| formula | space group | case | theory | mean outward relaxation of the nearest neighbours around the defect [angstrom] | largest displacement magnitude among host-lattice atoms [angstrom] |
|---|---|---|---|---|---|
| Ti2V3Fe | R-3m, rhombohedral | neutral antisite Ti on the vanadium sublattice, 24 atoms/cell | DFT-r2SCAN | 0.027 | 0.041 |